[r2SCAN+rVV10] Zn18.8In13.1Ga11.8O56.2 glass (remark: a learned potential made the glass; this method failed its lab check; its conductivities tend to be low): Allen–Feldman thermal conductivity κAF at T = 600 K = 0.889 W m⁻¹ K⁻¹
[r2SCAN+rVV10] Zn35.1Sn9.9O55 glass (remark: a learned potential made the glass; this method failed its lab check; its conductivities tend to be low): Allen–Feldman thermal conductivity κAF at T = 100 K = 0.481 W m⁻¹ K⁻¹, Allen–Feldman thermal conductivity κAF at T = 150 K = 0.622 W m⁻¹ K⁻¹, Allen–Feldman thermal conductivity κAF at T = 200 K = 0.716 W m⁻¹ K⁻¹, Allen–Feldman thermal conductivity κAF at T = 250 K = 0.780 W m⁻¹ K⁻¹, Allen–Feldman thermal conductivity κAF at T = 400 K = 0.875 W m⁻¹ K⁻¹, Allen–Feldman thermal conductivity κAF at T = 500 K = 0.903 W m⁻¹ K⁻¹
[r2SCAN+rVV10] Zr17.8La9.1Ti4.2Si3.8O65.2 glass (remark: a learned potential made the glass; this method failed its lab check; its conductivities tend to be low): Allen–Feldman thermal conductivity κAF at T = 100 K = 0.415 W m⁻¹ K⁻¹, Allen–Feldman thermal conductivity κAF at T = 150 K = 0.577 W m⁻¹ K⁻¹, Allen–Feldman thermal conductivity κAF at T = 200 K = 0.692 W m⁻¹ K⁻¹, Allen–Feldman thermal conductivity κAF at T = 250 K = 0.773 W m⁻¹ K⁻¹, Allen–Feldman thermal conductivity κAF at T = 400 K = 0.899 W m⁻¹ K⁻¹, Allen–Feldman thermal conductivity κAF at T = 500 K = 0.938 W m⁻¹ K⁻¹
[r2SCAN+rVV10] germanium-antimony-tellurium glass (17 at.% Ge, 8 at.% Sb and 75 at.% Te) (remark: a learned potential made the glass; this method failed its lab check; its conductivities tend to be low): Allen–Feldman thermal conductivity κAF at T = 600 K = 0.140 W m⁻¹ K⁻¹
[r2SCAN+rVV10] Hf16.7Al16La1.8Si1.8O63.7 glass (remark: a learned potential made the glass; this method failed its lab check; its conductivities tend to be low): Allen–Feldman thermal conductivity κAF at T = 100 K = 0.358 W m⁻¹ K⁻¹, Allen–Feldman thermal conductivity κAF at T = 150 K = 0.523 W m⁻¹ K⁻¹, Allen–Feldman thermal conductivity κAF at T = 200 K = 0.654 W m⁻¹ K⁻¹, Allen–Feldman thermal conductivity κAF at T = 250 K = 0.754 W m⁻¹ K⁻¹, Allen–Feldman thermal conductivity κAF at T = 400 K = 0.924 W m⁻¹ K⁻¹, Allen–Feldman thermal conductivity κAF at T = 500 K = 0.979 W m⁻¹ K⁻¹
[r2SCAN+rVV10] germanium-selenium glass (5 at.% Ge and 95 at.% Se) (remark: a learned potential made the glass; this method failed its lab check; its conductivities tend to be low): Allen–Feldman thermal conductivity κAF at T = 600 K = 0.133 W m⁻¹ K⁻¹
[r2SCAN+rVV10] La28.1Ti9.9O62 glass (remark: a learned potential made the glass; this method failed its lab check; its conductivities tend to be low): Allen–Feldman thermal conductivity κAF at T = 600 K = 0.854 W m⁻¹ K⁻¹
[r2SCAN+rVV10] amorphous Zn67W20Ge13 oxide (remark: a learned potential made the glass; this method failed its lab check; its conductivities tend to be low): Allen–Feldman thermal conductivity κAF at T = 100 K = 0.379 W m⁻¹ K⁻¹, Allen–Feldman thermal conductivity κAF at T = 150 K = 0.478 W m⁻¹ K⁻¹, Allen–Feldman thermal conductivity κAF at T = 200 K = 0.540 W m⁻¹ K⁻¹, Allen–Feldman thermal conductivity κAF at T = 250 K = 0.584 W m⁻¹ K⁻¹, Allen–Feldman thermal conductivity κAF at T = 400 K = 0.653 W m⁻¹ K⁻¹, Allen–Feldman thermal conductivity κAF at T = 500 K = 0.676 W m⁻¹ K⁻¹
[r2SCAN+rVV10] Hf25Si8.3O66.7 glass (remark: a learned potential made the glass; this method failed its lab check; its conductivities tend to be low): Allen–Feldman thermal conductivity κAF at T = 100 K = 0.348 W m⁻¹ K⁻¹, Allen–Feldman thermal conductivity κAF at T = 150 K = 0.476 W m⁻¹ K⁻¹, Allen–Feldman thermal conductivity κAF at T = 200 K = 0.574 W m⁻¹ K⁻¹, Allen–Feldman thermal conductivity κAF at T = 250 K = 0.647 W m⁻¹ K⁻¹, Allen–Feldman thermal conductivity κAF at T = 400 K = 0.770 W m⁻¹ K⁻¹, Allen–Feldman thermal conductivity κAF at T = 500 K = 0.810 W m⁻¹ K⁻¹
[r2SCAN+rVV10] amorphous Hf44Ba27Si20Al9 oxide (remark: a learned potential made the glass; this method failed its lab check; its conductivities tend to be low): Allen–Feldman thermal conductivity κAF at T = 600 K = 0.613 W m⁻¹ K⁻¹
[r2SCAN+rVV10] Hf22.3Nb8.1Bi1.9O67.7 glass (remark: a learned potential made the glass; this method failed its lab check; its conductivities tend to be low): Allen–Feldman thermal conductivity κAF at T = 100 K = 0.362 W m⁻¹ K⁻¹, Allen–Feldman thermal conductivity κAF at T = 150 K = 0.500 W m⁻¹ K⁻¹, Allen–Feldman thermal conductivity κAF at T = 200 K = 0.608 W m⁻¹ K⁻¹, Allen–Feldman thermal conductivity κAF at T = 250 K = 0.688 W m⁻¹ K⁻¹, Allen–Feldman thermal conductivity κAF at T = 400 K = 0.823 W m⁻¹ K⁻¹, Allen–Feldman thermal conductivity κAF at T = 500 K = 0.865 W m⁻¹ K⁻¹
[r2SCAN+rVV10] Ta21.5Ti7Ba1.8O69.7 glass (remark: a learned potential made the glass; this method failed its lab check; its conductivities tend to be low): Allen–Feldman thermal conductivity κAF at T = 100 K = 0.348 W m⁻¹ K⁻¹, Allen–Feldman thermal conductivity κAF at T = 150 K = 0.470 W m⁻¹ K⁻¹, Allen–Feldman thermal conductivity κAF at T = 200 K = 0.558 W m⁻¹ K⁻¹, Allen–Feldman thermal conductivity κAF at T = 250 K = 0.624 W m⁻¹ K⁻¹, Allen–Feldman thermal conductivity κAF at T = 400 K = 0.737 W m⁻¹ K⁻¹, Allen–Feldman thermal conductivity κAF at T = 500 K = 0.774 W m⁻¹ K⁻¹
[r2SCAN+rVV10] Hf19.2Nb10.7Si1.6O68.5 glass (remark: a learned potential made the glass; this method failed its lab check; its conductivities tend to be low): Allen–Feldman thermal conductivity κAF at T = 100 K = 0.370 W m⁻¹ K⁻¹, Allen–Feldman thermal conductivity κAF at T = 150 K = 0.509 W m⁻¹ K⁻¹, Allen–Feldman thermal conductivity κAF at T = 200 K = 0.615 W m⁻¹ K⁻¹, Allen–Feldman thermal conductivity κAF at T = 250 K = 0.694 W m⁻¹ K⁻¹, Allen–Feldman thermal conductivity κAF at T = 400 K = 0.829 W m⁻¹ K⁻¹, Allen–Feldman thermal conductivity κAF at T = 500 K = 0.872 W m⁻¹ K⁻¹
[r2SCAN+rVV10] Sn16.7Zn11.4Si5.3In4.5O62.1 glass (remark: a learned potential made the glass; this method failed its lab check; its conductivities tend to be low): Allen–Feldman thermal conductivity κAF at T = 100 K = 0.418 W m⁻¹ K⁻¹, Allen–Feldman thermal conductivity κAF at T = 150 K = 0.547 W m⁻¹ K⁻¹, Allen–Feldman thermal conductivity κAF at T = 200 K = 0.634 W m⁻¹ K⁻¹, Allen–Feldman thermal conductivity κAF at T = 250 K = 0.694 W m⁻¹ K⁻¹, Allen–Feldman thermal conductivity κAF at T = 400 K = 0.786 W m⁻¹ K⁻¹, Allen–Feldman thermal conductivity κAF at T = 500 K = 0.814 W m⁻¹ K⁻¹
[r2SCAN+rVV10] Hf28.4Al6.7La2.2O47.6N15 glass (remark: a learned potential made the glass; this method failed its lab check; its conductivities tend to be low): Allen–Feldman thermal conductivity κAF at T = 600 K = 0.931 W m⁻¹ K⁻¹
[r2SCAN+rVV10] SiC1.778 glass (2.861 g/cm3) (remark: a learned potential made the glass; this method failed its lab check; its conductivities tend to be low): Allen–Feldman thermal conductivity κAF at T = 600 K = 1.57 W m⁻¹ K⁻¹